Calculated properties

Task: estimate the r2SCAN meta-GGA result for Ti2V2Mo3 (R-3m).
Answer: plasma frequency 4.60 eV, rms Fermi velocity 3.72 ×10⁵ m/s, resistivity times mean free path 9.70 ×10⁻¹⁶ Ω m², lowest plasma frequency 4.37 eV, highest plasma frequency 4.72 eV and resistivity times mean free path along best axis 9.28 ×10⁻¹⁶ Ω m²

Q: What does r2SCAN meta-GGA give for Y5ScIn6 (Immm)?
A: The plasma frequency is 3.45 eV, the rms Fermi velocity is 4.92 ×10⁵ m/s, the resistivity times mean free path is 23.7 ×10⁻¹⁶ Ω m², the lowest plasma frequency is 3.36 eV, the highest plasma frequency is 3.59 eV and the resistivity times mean free path along best axis is 22.1 ×10⁻¹⁶ Ω m².

Task: estimate the r2SCAN meta-GGA result for CoNi2Pt (Pmm2).
Answer: plasma frequency 6.10 eV, rms Fermi velocity 4.00 ×10⁵ m/s, resistivity times mean free path 7.10 ×10⁻¹⁶ Ω m², lowest plasma frequency 5.67 eV, highest plasma frequency 6.65 eV and resistivity times mean free path along best axis 5.51 ×10⁻¹⁶ Ω m²

Q: What does r2SCAN meta-GGA give for Ba3Au4In4 (Immm)?
A: The plasma frequency is 3.90 eV, the rms Fermi velocity is 5.26 ×10⁵ m/s, the resistivity times mean free path is 18.4 ×10⁻¹⁶ Ω m², the lowest plasma frequency is 3.22 eV, the highest plasma frequency is 4.20 eV and the resistivity times mean free path along best axis is 14.7 ×10⁻¹⁶ Ω m².